First-principles data

According to r2SCAN, a Nb3Ge2(211) slab (P4/mbm) has a workfunction of 4.20 eV. According to r2SCAN, Co5Ni (P-62m) has a bulk modulus B0 of 229 GPa.